{"formula": "Sr4VO6", "sg": "R-3c", "xc": "PBE+U", "ΔH_f [eV per atom]": -2.99}
{"formula": "tetragonal ordered Hf₀.₅Ti₀.₅C", "sg": "P4/mmm", "xc": "PBE", "ΔH_f [eV per atom]": -0.89}
{"formula": "BaSr2MgGe2O8", "sg": "P-3m1", "xc": "PBE", "ΔH_f [eV per atom]": -2.45}
{"formula": "cubic RuSi", "sg": "Fm3̄m", "xc": "PBE", "ΔH_f [eV per atom]": 0.02, "experimental value": "RuSi (phase not stated): formation enthalpy -67 kJ/mol (298 K)"}